Simulation summary

- Mo(PF2)2(PF3)2 adsorbed on Mo(110): rev-vdW-DF2 (remark: this method missed its lab check; some starts fell apart, so it may be short-lived) formation energy (against Mo(s), HF(g), PH3(g) and H2(g)) -9.93 eV